I-42d AgInTe2(110) on Fd-3m Si(110) | r²SCAN+rVV10 | work of separation W_sep: 1.39 J/m^2 | minimum interfacial distance: 2.42 Å | interface dipole barrier: -0.488 eV